DFT results

1. CaMg3O4 (Pmmm): r2SCAN electron DOS effective mass 0.36 m0, N_c at 300 K 5.5e+18 cm⁻³, spacing of the two lowest CBs 1.11 eV, effective mass of a hole (m*_h) 1.8 m0, hole density-of-states effective mass 2.9 m0, effective density of states at the valence band edge at 300 K 1.2e+20 cm⁻³
2. MgHgS₂ (No. 156): r2SCAN electron DOS effective mass 0.15 m0, N_c at 300 K 1.5e+18 cm⁻³, spacing of the two lowest CBs 4.05 eV, effective mass of a hole (m*_h) 1.9 m0, hole density-of-states effective mass 4.1 m0, effective density of states at the valence band edge at 300 K 2e+20 cm⁻³
3. C₉H₁₀N₄S₂ (No. 2): r2SCAN+rVV10 electron DOS effective mass 4.7 m0, N_c at 300 K 2.5e+20 cm⁻³, spacing of the two lowest CBs 0.06 eV, effective mass of a hole (m*_h) 4.2 m0, hole density-of-states effective mass 4.9 m0, effective density of states at the valence band edge at 300 K 2.7e+20 cm⁻³
4. CaMnF₄ (No. 15): r2SCAN+U electron DOS effective mass 0.35 m0, N_c at 300 K 5.2e+18 cm⁻³, energy of the next same-spin conduction band above the lowest conduction band 2.72 eV, energy offset to the CBM of the other spin channel 0.70 eV, effective mass of a hole (m*_h) 7.0 m0, hole density-of-states effective mass 6.8 m0
5. Li₂RuH₆ (No. 71): r2SCAN electron DOS effective mass 0.75 m0, N_c at 300 K 1.6e+19 cm⁻³, spacing of the two lowest CBs 2.91 eV, effective mass of a hole (m*_h) 2.8 m0, hole density-of-states effective mass 12 m0, effective density of states at the valence band edge at 300 K 1e+21 cm⁻³
6. ThRhSb (F-43m): r2SCAN+rVV10 electron DOS effective mass 1.5 m0, N_c at 300 K 4.8e+19 cm⁻³, spacing of the two lowest CBs 1.07 eV, effective mass of a hole (m*_h) 0.37 m0, hole density-of-states effective mass 1.2 m0, effective density of states at the valence band edge at 300 K 3.2e+19 cm⁻³
7. Rb₃PrTb₂Se₆ (No. 12): r2SCAN+rVV10 electron DOS effective mass 1.3 m0, N_c at 300 K 3.8e+19 cm⁻³, spacing of the two lowest CBs 0.31 eV, effective mass of a hole (m*_h) 0.75 m0, hole density-of-states effective mass 1.4 m0, effective density of states at the valence band edge at 300 K 4.2e+19 cm⁻³
8. Na₄Fe₃AlO₈ (No. 1): r2SCAN+U electron DOS effective mass 17 m0, N_c at 300 K 1.7e+21 cm⁻³, energy of the next same-spin conduction band above the lowest conduction band 0.00 eV, effective mass of a hole (m*_h) 11 m0, hole density-of-states effective mass 9.5 m0, effective density of states at the valence band edge at 300 K 7.3e+20 cm⁻³
9. KHf2(PO4)3 (R-3c): r2SCAN electron DOS effective mass 6.3 m0, N_c at 300 K 3.9e+20 cm⁻³, spacing of the two lowest CBs 0.00 eV, effective mass of a hole (m*_h) 2.4 m0, hole density-of-states effective mass 2.5 m0, effective density of states at the valence band edge at 300 K 1e+20 cm⁻³
10. Cs3Dy2ScTe6 (C2/m): r2SCAN+rVV10 electron DOS effective mass 1.3 m0, N_c at 300 K 3.9e+19 cm⁻³, spacing of the two lowest CBs 0.20 eV, effective mass of a hole (m*_h) 0.51 m0, hole density-of-states effective mass 1.0 m0, effective density of states at the valence band edge at 300 K 2.5e+19 cm⁻³
11. CeEu2TaO6 (P21/c): r2SCAN+U electron DOS effective mass 1.1 m0, N_c at 300 K 3.1e+19 cm⁻³, energy of the next same-spin conduction band above the lowest conduction band 0.03 eV, energy offset to the CBM of the other spin channel 0.01 eV, hole density-of-states effective mass 31 m0, effective density of states at the valence band edge at 300 K 4.4e+21 cm⁻³
12. Rb₂WBr₅Cl (No. 42): r2SCAN+U+rVV10 electron DOS effective mass 2.4 m0, N_c at 300 K 9.1e+19 cm⁻³, energy of the next same-spin conduction band above the lowest conduction band 1.03 eV, effective mass of a hole (m*_h) 6.4 m0, hole density-of-states effective mass 8.4 m0, effective density of states at the valence band edge at 300 K 6.2e+20 cm⁻³